{"formula": "pristine Cu(111)", "case": "reaction HfCl4 → HfCl3* + Cl* at a full inhibitor layer of ethanol (bound by EtOH → C2H5O* + ½ H2; 4.7 per nm²), less one molecule per cell,, 1.48 nm² supercell", "xc": "r2SCAN+rVV10", "remark": "the inhibitors move aside, over an unknown barrier", "reacting Hf-Cl distance at the transition state [Å]": 3.41, "reacting Hf-Cu distance at the transition state [Å]": 3.30, "reacting Cl-Cu distance at the transition state [Å]": 2.32}
{"formula": "pristine W(110)", "case": "reaction HfCl4 → HfCl3* + Cl* at a full inhibitor layer of N,N-dimethylaniline (bound by PhNMe2 → C8H10N* + ½ H2; 2.0 per nm²), 1.48 nm² supercell", "xc": "r2SCAN+rVV10", "reacting Hf-Cl distance at the transition state [Å]": 3.32, "reacting Cl-W distance at the transition state [Å]": 3.36}
{"formula": "pristine Ru(0001)", "case": "reaction HfCl4 → HfCl3* + Cl* at a full inhibitor layer of benzaldehyde (bound by benzaldehyde → C7H5O* + ½ H2; 2.5 per nm²), less one molecule per cell,, 1.57 nm² supercell", "xc": "r2SCAN+rVV10", "remark": "an unconfirmed saddle; the inhibitors move aside, over an unknown barrier", "reacting Hf-Cl distance at the transition state [Å]": 3.02, "reacting Hf-Ru distance at the transition state [Å]": 2.80, "reacting Cl-Ru distance at the transition state [Å]": 3.56}